Simulation summary

| formula | system | functional | remark | result |
|---|---|---|---|---|
| clean Si(001)-(2×1) terraces separated by rebonded SB steps | reaction GeH4(g) → GeH3* + H* (dissociative adsorption) at two neighbouring rebonded atoms at a step's foot (bare Si and bare Si), A = 4.73 nm² per surface cell | transition-state theory on rev-vdW-DF2//r²SCAN+rVV10 | r2SCAN+rVV10 missed its lab check on barriers; other bonds change too; the steps were kept buckled, though a level form with spins is lower in some methods | log10 of the rate coefficient in s⁻¹ for crossing the barrier out of the adsorbed state at 400 °C 10.6; log10 of the rate coefficient in s⁻¹ for crossing the barrier out of the adsorbed state at 600 °C 10.9; log10 of the rate coefficient in s⁻¹ for crossing the barrier out of the adsorbed state at 800 °C 11.1; log10 of the rate coefficient in s⁻¹ for crossing the barrier out of the adsorbed state at 1000 °C 11.3 |
| otherwise unpassivated Si(001)-(2×1) with Ge in the topmost layer | reaction SiCl3* → SiCl2* + Cl* (decomposition of an adsorbed fragment; the group's Cl moves to a surface Ge atom that is two bonds from its site, and its Si atom bonds to a surface Ge atom that is two bonds from its site) at the two atoms of one dimer (Ge-SiCl3 and Ge-Cl), A = 2.36 nm² per surface cell | transition-state theory on HSE06-D3(BJ)//r²SCAN+rVV10 | r2SCAN+rVV10 missed its lab check on barriers; a state with two lone dangling bonds may have a lower, spin-polarized form | log10 k (k in s⁻¹) at 400 °C 3.3; log10 k (k in s⁻¹) at 600 °C 5.6; log10 k (k in s⁻¹) at 800 °C 7.0; log10 k (k in s⁻¹) at 1000 °C 8.0 |
| SiO₂ (amorphous, Si-CH₃ coverage 4.1 nm⁻²) | etch step (*O)2Si(CH3)2 + HF(g) + H2O(g) → (*O)SiF(CH3)2 + *OH + H2O(g) (HF breaking the Si-O back bond, with H2O as the proton's relay), at the Si atom initially bonded to two O (1.64, 1.65 Å) and two C (1.84, 1.85 Å), 1.65 Å bond cleaved, 1.45 nm² surface cell | transition-state theory on HSE06-D3(BJ)//r²SCAN+rVV10 | r2SCAN+rVV10 missed its lab check on barriers; a lower adsorbed state, with the proton already passed, may exist; may include the release of crowding strain; one patch of a glass that a learned potential made; one site of one small amorphous model | common logarithm of the rate coefficient in s⁻¹ for crossing the barrier from the adsorbed state at 25 °C -12.3; common logarithm of the rate coefficient in s⁻¹ for crossing the barrier from the adsorbed state at 250 °C -2.5; common logarithm of the rate coefficient in s⁻¹ for crossing the barrier from the adsorbed state at 600 °C 2.7 |